First-principles data

Crystal & Symmetry & System & Theory & Remark & Result & measured \\
\hline
TiB & Pnma & Hf substituting for Ti, 1 in 16 & SevenNet-0 (machine-learned potential) & - & substitution energy 0.54 eV & - \\
Li2TaNbO6 & R3 & - & WC & - & volume 11.2 Å³ per atom & - \\
ordered In$_{0.5}$Al$_{0.5}$Sb & R3m & (11$\bar{2}$0) facet, 9.0 Å slab & MS2 & doubtful: it includes the strain energy of another functional's geometry & surface energy 0.54 J/m² & - \\
Ti$_{3}$MoN$_{2}$ & Imm2 & - & DFT (LDA) & - & density of states within about 0.2 eV of the Fermi level 0.727 states/eV per atom & - \\
monoclinic ZrO$_{2}$ & P2$_{1}$/c & (001) facet, 8.0 Å slab & DFT-PBEsol & - & electron affinity 3.28 eV & ZrO2 (phase not stated): electron affinity = 2.07 eV \\
AgP$_{2}$ & P2$_{1}$/c & neutral native phosphorus interstitial (P$_{i}$), supercell of 24 atoms, under phosphorus-rich conditions & PBE+D3 & doubtful: it includes the strain energy of another functional's geometry & formation energy 2.37 eV & - \\
HfZrTi$_{2}$O$_{8}$ & I$\bar{4}$m2 & (100) facet, 3.4 Å slab & DFT-r2SCAN & - & ionization energy 7.36 eV & - \\
FeRh & - & (110) film, around 10 angstroms thick, outermost iron swapped out for aluminum & DFT (LDA) & - & work function 4.89 eV & - \\
Ti3NbB4 & Pm & neutral Nb-on-Ti antisite (site 2 of 3), under -2.4% of biaxial strain in the (010) plane (on the ordered crystal's own axes), 32-atom cell & DFT-PBE & - & mean outward shift of the defect site's first shell of neighbours 0.017 Å; largest shift of a host atom 0.030 Å & - \\
Bi$_{3}$SbTe$_{6}$ & Cm & neutral native tellurium interstitial (Te$_{i}$), 30-atom cell, chemical potentials of the pure elements & PBE+D3(BJ) & - & formation energy 1.94 eV & - \\
Na$_{2}$MoO$_{4}$ & I4$_{1}$/amd & substitutional fluorine on the oxygen site (FO), 1/16 substitution & HSE06@PBE & - & calculated widest gap near the Fermi level 3.402 eV; calculated gap between filled and empty levels 2.204 eV; net spin moment of the cell 1 μB; largest spin moment on one atom 0.667 μB & undoped Na2MoO4 (Fd-3m): optical gap = 4.57 eV (absorption edge from [F(R)hv]^2 plot, UV-Vis diffuse reflectance) \\
K$_{4}$SnSiO$_{6}$ & P2$_{1}$/m & - & DFT (LDA) & - & formation energy -2.23 eV per atom & - \\